compound, space group, case, theory, computed band gap [eV]
Al7PSb6, I-4m2, +1.5% uniaxial strain along [100], WC, 0.72
Rb2LiAuH6, I4/mmm, -1% strain applied along the [100] axis, RS-DDH, 4.41
Cs2CaSnO4, P-1, atomic ordering with P-1 symmetry, HSE06, 3.93
Li2Ba2BiSb, Imma, +2% biaxial strain in the (001) plane, r²SCAN, 0.64
CaMg5ZnCu, C2, -, PBEsol, 0.00
Rh6IrPt, P4/mmm, -, HSEsol, 0.00
TiNi2Al5, Cm, -, r²SCAN, 0.00
TlSe-type In0.5Ga0.5Se, -, +1.2% equibiaxial strain in (001), LDA, 0.00